Computed values

Calculations on a pair made of Ba on the Hf site and Ta on the Hf site in m-hafnium oxide (N↑ − N↓ equivalent to 1 μB at q = +2 and 0 μB at q = +1) with DD-r2SCAN + one-dimensional multiphonon theory with HSE06 coupling (remark: the host also self-traps holes; from an extrapolated curve; such values missed their lab check badly, and real capture can be far faster) yield a direct non-radiative multiphonon capture cross-section for holes at 300 K, defect initially in charge state +1 of 1.6e-16 cm².